| compound | space group | method | remark | energy of mixing from Co3IrAl4 and Co3IrGa4 in the Pmmm structure [meV/atom] |
|---|---|---|---|---|
| Co3IrAl2Ga2 | No. 47 | optB86b-vdW | doubtful: it includes the strain energy of another functional's geometry | 3.269 |